DFT results

Task: estimate the ωB97M-V//r²SCAN+rVV10 result for the reaction HfI* + 3 F* → Hf vacancy + HfF3I(g) at a top Hf atom (originally bonded to 6 F) on amorphous HfF4 (a-HfF4) (1.39 nm² cell) (remark: not checked against measurements; one site of one small amorphous model).
Answer: E_des(etch product) 3.07 eV

Task: estimate the PBE0-D3(BJ)//ωB97X-D3(BJ) result for electron-impact ion-pair formation from gas-phase AsHF2 giving AsHF⁺ and F⁻ (remark: not checked against measurements).
Answer: 0 K thermochemical threshold energy 10.60 eV

Task: estimate the DFT-r2SCAN result for brittle cleavage on a (0001) plane containing an interstitial fluorine layer in Ru (P6_3/mmc) (3.95 F per nm² or 1 per 4 primitive cells of the plane, neutral cell, cut between atomic planes 2.13 Å apart, with F on the relaxed surface after cleaving).
Answer: work function φ (of the face with F) 5.6 eV

Task: estimate the HSE06 on r²SCAN+rVV10 geometries result for a free-standing (111) film of 3 cation layers cut from cubic (fluorite, Fm-3m) CeO2 (bare) (remark: not checked against measurements; the k-mesh can miss a band edge).
Answer: electron affinity from the bulk CBM, averaged over both surfaces 3.81 eV

Task: estimate the HSE06-D3(BJ)//r²SCAN+rVV10 with a ωB97M-V cluster correction result for the etch step (*O)3SiF + ClF3(g) → (*O)2SiF2 + *OClF2 (ClF3 breaking the Si-O back bond) on α-cristobalite SiO2(101) with a surface F concentration of 4.9 × 10¹⁴ atoms/cm² (1.63 nm² cell) (remark: r2SCAN+rVV10 missed its lab check on barriers; a lower path may exist; other bonds change too).
Answer: back-reaction barrier 0.33 eV

Task: estimate the r²SCAN ΔSCF on r²SCAN+rVV10 geometries result for hydroxylated rutile SnO2(110), with 4.7 terminal OH and 4.7 bridging OH per nm² (remark: its lab check passed, but had no case like this; its calibration, in a metal, may not carry over).
Answer: binding energy E_b of the 3d5/2 level of interior tin approximately 7 Å deep (with respect to the vacuum level, aligned to one measured peak) 492.10 eV

Q: What does HSE06 on r²SCAN geometries give for an O atom (bonded to 1 In and 2 Zn; 3.71 Å from the defect) at interstitial H (charge +1; as a hydroxyl; nearest metals Ga at 2.4 Å, Zn at 2.6 Å, Zn at 2.7 Å, Zn at 2.8 Å and Ga at 3.2 Å) in amorphous In-Ga-Zn oxide (In:Ga:Zn = 1:3:6) (remark: such values missed their lab check; a learned potential made the glass)?
A: The ¹⁷O quadrupole coupling C_Q (eQV_zz/h) is 4.14 MHz.

Q: What does r²SCAN+rVV10 give for Co substituting for W adjacent to V_S in free-standing monolayer 2H-WS2 (remark: such values missed their lab check)?
A: The charge-state transition level (0/+) referenced to the VBM is 0.28 eV, the charge-state transition level (0/+) under the CBM is 1.69 eV, the charge-state transition energy E(+1/0) on the absolute vacuum scale is -5.67 eV, the charge-state transition level (-/0) referenced to the VBM is 1.34 eV, the charge-state transition level (-/0) under the CBM is 0.63 eV and the charge-state transition energy E(0/-1) on the absolute vacuum scale is -4.61 eV.

Task: estimate the ωB97X-D3(BJ) result for gaseous WO2Cl⁻ (singlet, anion of: chlorodioxotungsten).
Answer: zero-point vibrational energy (ZPVE) 0.179 eV

Q: What does PBE0-D3(BJ)//ωB97X-D3(BJ) give for the gas-phase EI fragmentation HNC + e⁻ → [NH]⁺ + C + 2e⁻ (parent molecule: hydrogen isocyanide) (remark: a ground state's spin is unsure)?
A: The 0 K thermochemical threshold energy is 22.67 eV.

Task: estimate the HSE06//r²SCAN+rVV10 result for the reaction O(surface) + 2 HCl(g) → 2 Cl(surface) + H2O(g) on initially bare bixbyite-type Y2O3(111) after O → 2 Cl exchange at 1.5 O sites per nm² (1.94 nm² cell) (remark: not checked against measurements).
Answer: average reaction energy from zero to this coverage -3.49 eV and mean energy of reaction for raising the coverage from 0.5 per nm² to this value -3.42 eV

Q: What does TASK give for an In vacancy plus 3 extra H atoms near the interface between (001)-oriented bixbyite In2O3 and an amorphous Al2O3 overlayer (3.7 Å into the bixbyite In2O3 from interface 1) (remark: one site in one model; one charge is only metastable; the same calculation in HSE06 missed its lab check)?
A: The position of the +1/0 defect level above the bixbyite In2O3 valence band maximum is -0.23 eV.

Q: What does PBE0-D3(BJ)/SMD//B3LYP-D4 with 12 explicit outer waters give for the reaction of [SnF4(OH)2]²⁻ with HF in water to give [SnF5(OH)]²⁻ and H2O (remark: not checked against measurements, and ωB97M-V/SMD's mean absolute error on binding constants is 1.8 log units)?
A: The log_10 K (25 °C) is 4.6.

Task: estimate the r²SCAN+rVV10 result for the reaction HfCl4 → HfCl3* + Cl* on clean (110) surface of copper (1.08 nm² cell) (remark: this method missed its lab check on barriers; the saddle may be that of another motion).
Answer: E_a from the adsorbed state 0.65 eV and transition-state level, with the zero of energy at the separated reactants -1.93 eV

Task: estimate the rev-vdW-DF2 result for cyclo[C(CH2CH3)CH2CH2CH2CH] adsorbed on Ir(111) (remark: this method missed its lab check on binding energies).
Answer: Gibbs free energy change on adsorption (harmonic) at 200 °C and 10 Pa -0.10 eV, Gibbs free energy change on adsorption (harmonic) at 300 °C and 10 Pa 0.20 eV and Gibbs free energy change on adsorption (harmonic) at 400 °C and 10 Pa 0.49 eV

Q: What does r²SCAN with semicore states give for an In atom (bonded to 6 O at 2.10 to 2.28 Å) in amorphous In-Zn oxide (In:Zn = 1:1) (defect-free, quenched sample 1) (remark: such values missed their lab check, which had only other elements; a learned potential made the glass; the sign means little, as η is near 1)?
A: The QCC C_Q for In-115 is -190 MHz.

Task: estimate the ωB97M-V/SMD//B3LYP-D4 with 12 explicit outer waters plus a DLPNO-CCSD(T) correction found without them result for the aqueous half-reaction [AuCl(H2O)3]²⁺ + 2 e⁻ ⇌ [AuCl(H2O)] + 2 H2O (remark: the method's mean absolute error on like measurements is 0.09 V).
Answer: standard reduction potential vs. SHE 1.43 V

Q: What does DFT-r2SCAN give for the 10 non-hydroxyl O atoms (those within 4 Å of the defect) at interstitial H (charge -1; as a hydroxyl; nearest metals Zn at 2.3 Å, In at 2.6 Å, Zn at 2.9 Å, In at 2.9 Å and Ga at 2.9 Å) in InGaZnO4 in a low-density amorphous state at 5.53 g/cm³ (remark: not checked against measurements; a learned potential made the glass; metals trap two of the electrons, and in HSE06 such forms are almost never as stable as charge +1; without the cell's charged background, about 0.2 eV higher per unit of positive charge)?
A: The mean initial-state ΔE_B(O 1s) relative to the same atoms with no defect is -0.18 eV.

Task: estimate the TASK on r²SCAN geometries result for the P63mc phase of ZnO incorporating 1.2×10²¹ Ca atoms per cm³ in place of 2.78% of its Zn atoms (periodic array of neutral dopants, at the undoped r2SCAN lattice, no spin-orbit coupling) (remark: the same calculation in HSE06 missed its lab check).
Answer: calculated ΔE_g on doping (host-like band edges) 0.092 eV

Q: What does CCSD(T)//ωB97X-D3(BJ) give for the gas-phase dissociation GaCl(OiPr) → Ga(OiPr) + Cl (remark: not checked against measurements)?
A: The BDE(0 K) is 2.09 eV.

Q: What does transition-state theory on HSE06-D3(BJ)//r²SCAN+rVV10 give for the reaction O-H* + butanal → O-(butanal·H)* on amorphous MoO3 with 4.1 OH/nm² (model of the native oxide on Mo) (1.46 nm² cell, gas at 10 Pa) (remark: r2SCAN+rVV10 missed its lab check on sticking probabilities; an upper limit; from a constrained structure, not a true saddle; one patch of a glass that a learned potential made; with estimated vibrations)?
A: The k_B T² d ln k/dT for the reaction from the adsorbed state at 250 °C is 0.67 eV, the log10 of the first-order rate constant for reaction of the adsorbed species, in s⁻¹, at 250 °C is 5.4, the log k_b (base 10, backward reaction, s⁻¹) at 250 °C is 4.6 and the log10 of the forward turnover frequency in s⁻¹ at 250 °C, neglecting the reverse reaction is 0.0.

Task: estimate the DFT-r2SCAN result for an In atom (bonded to 5 O and 1 H; to 6 O without the defect; 1.88 Å from the defect) at an O vacancy holding two H (charge 0; as two H on metals; the missing O was bonded to 3 In and 1 Ga; nearest metals Ga at 1.9 Å, In at 2.3 Å, In at 2.6 Å, In at 2.6 Å and Ga at 3.3 Å) in amorphous In-Ga-Zn-O (In:Ga:Zn = 2:1:2) (remark: not checked against measurements; a learned potential made the glass; with the core hole its sign may differ).
Answer: initial-state chemical shift of the In 1s binding energy from its mean in the defect-free film 0.25 eV and defect-induced initial-state shift in the In 1s binding energy of the same atom 0.64 eV

Task: estimate the r²SCAN + T-matrix and Boltzmann transport result for Li_Zn in ZnO (charge -1, no free-carrier scattering, 1e20 defects/cm³) (remark: this method missed its lab check on dopants that give free carriers; the defect's scattering is probably a little low).
Answer: average phonon-defect relaxation rate 1/τ at 1.5 THz, force-constant change only 0.50 ns⁻¹, average phonon-defect relaxation rate 1/τ at 2 THz, force-constant change only 1.5 ns⁻¹, average phonon-defect relaxation rate 1/τ at 3 THz, force-constant change only 17 ns⁻¹ and average phonon-defect relaxation rate 1/τ at 4 THz, force-constant change only 15 ns⁻¹

Task: estimate the r²SCAN on HSE06 geometries result for Si_Hf in hafnon (HfSiO4) (charge -1, spin 1/2, about C1 symmetry, nucleus: O with 2 Si at 1.65 to 1.75 Å and 1 Hf at 2.35 Å, 1.75 Å from the atom with the most spin) (remark: in a test radical the isotropic part was over 25% off the all-electron value).
Answer: isotropic hyperfine interaction with the oxygen-17 nucleus -78.1 MHz and b(¹⁷O) in A∥ = a + 2b -7.49 MHz

Q: What does r²SCAN-D4/SMD//B3LYP-D4 give for the aqueous reaction HF + SiF2(NH2)(N(SiH3)2) → SiF3(NH2) + SiH3(NHSiH3) (undissociated molecules at 1 mol/L in pure water, no explicit solvent) (remark: checked against only a few measurements; the continuum hydrates HF too weakly)?
A: The Gibbs free energy of reaction at 25 °C is -72.3 kJ mol⁻¹.

Task: estimate the DFT-PBEsol result for zinc- and silicon-codoped wurtzite AlN, with 25% and 25% of cation sites occupied, respectively (stress-free, one quasi-random Al24Zn12Si12N48 cell, uniform polarization reversal through the layered hexagonal structure) (remark: not checked against measurements).
Answer: polarisation switching barrier 349.6 meV per formula unit, energy difference between the reversed and initial states at fixed dopant positions 9.6 meV per formula unit and switched charge density along c divided by two (P_s) 139.1 μC/cm2

Q: What does DFT (LDA) give for gadolinium-doped HfO2, monoclinic P21/c polymorph, 6.25% cation-site substitution, 1.56% of O sites vacant as compensation (clamped to the polar phase's (001) plane at 0% biaxial strain, in its own lowest orientation, one quasi-random Hf30Gd2O63 cell) (remark: not checked against measurements)?
A: The direction-averaged clamped-strain static permittivity is 17.2, the clamped static out-of-plane κ for the long axis along the film normal and the 2-fold axis in the film plane is 14.6, the average high-frequency dielectric constant ε_∞ is 4.94, the minimum principal value of the static relative permittivity tensor at fixed strain is 14.3, the median principal value of the static relative permittivity tensor, constant strain is 18.2 and the maximum principal value of the clamped static dielectric tensor (constant strain) is 19.0.

Q: What does r²SCAN+rVV10 give for a free-standing (100) film of 6 cation layers cut from polar orthorhombic (Pca21) HfO2 (polar axis c, with 2 H2O taken up on each face per 25 Å² cell) (remark: not checked against measurements; sensitive to the arrangement of H; the k-mesh can miss a band edge)?
A: The ionisation energy I (mean of top and bottom faces) is 6.33 eV, the electron affinity referenced to the mean vacuum level of the two surfaces is 1.25 eV and the calculated E_g (counting any surface states) is 5.1 eV.

Task: estimate the r²SCAN+rVV10 result for an inhibitor layer of 3-hexyne (bound by hexyne → C6H9* + ½ H2) on clean (110) surface of molybdenum (1.54 nm² cell) (remark: this method missed its lab check on layers' densities and losses).
Answer: reaction energy per molecule for raising the grafting density from 0 to 0.7 nm⁻² -3.76 eV, reaction energy per molecule for raising the grafting density from 0.7 to 1.3 nm⁻² -3.72 eV, reaction energy per molecule for raising the grafting density from 1.3 to 2 nm⁻² -3.54 eV, reaction energy per molecule for raising the grafting density from 2 to 2.6 nm⁻² -3.50 eV, reaction energy per molecule for raising the grafting density from 2.6 to 3.3 nm⁻² -2.00 eV and reaction energy per molecule for raising the grafting density from 3.3 to 3.9 nm⁻² -1.28 eV

Q: What does harmonic transition-state theory on optB88-vdW//rev-vdW-DF2 give for *SiH3Br → *SiH3 + *Br on t-WSi2(112) (tetragonal phase, Si-terminated) (remark: the same calculation in rev-vdW-DF2 missed its lab check on barriers)?
A: The log10 k_fwd (s⁻¹) at 200 °C is 9.4, the log10 k_fwd (s⁻¹) at 300 °C is 9.8, the log10 k_fwd (s⁻¹) at 400 °C is 10.1, the common logarithm of the rate constant of the back reaction in s⁻¹ per site, at 300 °C and unit coverages is -1.7 and the log10 of the fraction of gas-phase collisions with the surface that lead to reaction at 300 °C is -1.9.

Task: estimate the PW6B95-D3(BJ)//ωB97X-D3(BJ) result for the gas-phase reaction HfCl4 + SiH(OSiH3)3 → Hf(Si(OSiH3)3)Cl3 + HCl (second reactant: a molecular model of a hydride; surface modeled: silica) (remark: not checked against measurements; the new group bends back onto the metal, which a surface may not allow).
Answer: enthalpy change of the reaction at 298 K 212.6 kJ mol⁻¹

Q: What does r²SCAN+rVV10 on rescaled rev-vdW-DF2 geometries give for Al in place of one Ni atom 4.2 Å below the Al/Ni-terminated NiAl(110) surface (remark: the same calculation in rev-vdW-DF2 missed its lab check on pure metals)?
A: The substitution energy of Al for Ni relative to solid Al and ferromagnetic bulk Ni is 1.69 eV.